Crystal & Space group & System & Functional & Remark & Result \\
\hline
CaAg & Cmcm & (010) surface & RPBE & on (010), next to Ag and Ca & dissociation barrier of adsorbed N$_2$ (RPBE) 2.41 eV; dissociative adsorption barrier of gas-phase N$_2$ (RPBE) 2.27 eV; dissociative chemisorption energy of N$_2$ with fragments on neighbouring sites at the RPBE level 1.94 eV; N$_2$ dissociation TS energy (RPBE) 2.265 eV \\
Ca$_3$GeSi$_2$O$_9$ & C2/c & - & HSE06 hybrid DFT & - & calculated band gap 5.97 eV \\
Nb$_3$O & R$\bar{3}$c & (10$\bar{1}$0)-oriented surface & r2SCAN meta-GGA & - & surface energy 2.11 J/m2 \\
InBi (indium monobismuthide) & P4/nmm & - & r²SCAN+rVV10 & - & ΔH$_f$ -0.03 eV atom⁻¹ \\